Calculated properties

* Na3Ca2TaO6(001) surface [#70], 9.8 Å thick film: DFT (PBEsol) ionization energy 3.8 eV
* ZnWO4 [P21/c], (001) surface, 7.7 Å film: vdW-DF3-opt1 ionization energy 7.3 eV
* ScBiTe3, sheet: r²SCAN+D3(BJ)-ATM (remark: doubtful) ionization energy 6.2 eV
* Y2Sc5N7(001) surface [#12], 14.3 Å thick film: HSE06 hybrid DFT ionization energy 4.4 eV
* Pb2CdSeTe2(110) surface [#12], 4.2 Å thick film: HISS ionization energy 5.4 eV
* In2S3(010) surface [#11], 13.6 Å thick film: HISS ionization energy 6.9 eV
* InAl2As3(100) surface [#31], 12.3 Å thick film: DFT (PBEsol) ionization energy 5.2 eV
* K2MgH3F(100) surface [#71], 9.9 Å thick film: DFT-LDA ionization energy 4.1 eV
* Sb2SSeTe [#8], sheet, 1 layer thick: DFT-LDA (remark: doubtful) ionization energy 5.5 eV
* MgBrAt [#12], sheet, 1 layer thick: DFT (PBEsol) ionization energy 5.8 eV
* SrNiF4, (010) film, around 7 Å in thickness, indices relative to the ordered structure's axes: DFT (PBEsol) (remark: not the ground state) ionization energy 5.7 eV
* ZrS2I2 [C2/m], sheet, 2 layers: rVV10 ionization energy 6.1 eV